Compound, System, Method, Remark, Result
C2H5* → C2H4* + H* on the Mo/Si-terminated (110) surface of tetragonal MoSi2, -, RPBE//rev-vdW-DF2, not checked against measurements, reaction energy with each species adsorbed separately 0.22 eV
amorphous Si3N4 with 4.3 NH2 and 4.3 NH per nm², "etch step (*N)3SiF + HCl(g) → (*N)2SiClF + *NH (HCl breaking the Si-N back bond), at the Si that starts bonded to F at 1.61, N at 1.74, N at 1.74 and N at 1.75 Å, whose 1.74 Å bond breaks, 1.16 nm² cell", r²SCAN+rVV10, "not checked against measurements; its edge-sharing tetrahedra may be unusually reactive; one patch of a glass that a learned potential made; one site of one small amorphous model; the surface is metastable, as it has a lower form", ΔE (separated reactants → product) -0.51 eV
O2* dissociation to 2 O* on CH2CHCH2/Ir(211) at a coverage of 1.8 CH2CHCH2/nm², simulation cell of 1.09 nm² in the surface plane, r²SCAN+rVV10//rev-vdW-DF2, not checked against measurements, reaction energy with each species adsorbed separately -2.58 eV
cleavage of RuCl4* into RuCl3* and Cl* on CsCl-structured RuSi(110) with Ru/Si termination and 14.4 preadsorbed Si per nm², simulation cell of 0.97 nm² in the surface plane, r²SCAN+rVV10//rev-vdW-DF2, "this method puts whole depositions too far uphill; the surface itself rearranges; the layer rearranges into a higher form than its reference, and a lower one may exist; an adsorbed state may be short-lived; may be bound too weakly, as this method favours another spin", reaction energy with each species adsorbed separately -1.69 eV
(101)-oriented alpha-cristobalite SiO2 with a silanol number of 4.9 OH/nm2 (all single silanols), "reaction O-SiH2(NHtBu)* + MeOH → O-SiH2(OMe)* + tBuNH2 (co-reactant's ligand exchange; following O-H* + SiH2(NHtBu)2 → O-SiH2(NHtBu)* + tBuNH2; the grafted Si is bonded to one O of the surface), periodic cell with a 1.63 nm² cross section", HSE06-D3(BJ)//r²SCAN+rVV10 with a CCSD(T) cluster correction, not checked against measurements; the by-product is still bonded, ΔE_rxn from separated reactants to products still adsorbed on the surface -0.28 eV; ΔE_des (gaseous product) 0.11 eV
Si0.5Ge0.5(100)-(2×1) slab with every dimer atom bonded to a single H, "etch step F2(g) → F (on a further Si) + F (on its neighbour Si), with the surface's Si-Si and Ge-Si parted (the first reaction of F2 near the Ge-Si back bond of (*Si)2(*SiH)GeH), near the site: one Si atom starts bonded to Si at 2.36, Si at 2.36, Si at 2.39, Ge at 2.41 Å, 1.22 nm² cell", RPBE//r²SCAN+rVV10, not checked against measurements; one random arrangement of the alloy, ΔE_rxn (separated reactants → product) -4.55 eV
"Mo(110) + 0.5 ML O (3-fold hollows, 2×1)", "etch step *Mo + *OH + HF(g) → *Mo-F + H2O(g) (HF turning OH into H2O; once the site has reacted with 1 HF), lateral cell area of 1.12 nm²", rev-vdW-DF2//r²SCAN+rVV10, not checked against measurements, "best-site net reaction energy including product desorption, relative to the separated reactants 0.14 eV"
"Ge(111), with one H on each top Ge atom", "etch step (*Ge)2GeI2 + I(g) → (*Ge)GeI3 + *Ge• (I• breaking the Ge-Ge back bond; once the site has reacted with 1 HI), 1.25 nm² cell", r²SCAN+rVV10, not checked against measurements; its electronic state is in doubt; without the halogen atom's spin-orbit coupling, ΔE_rxn (separated reactants → product) -0.62 eV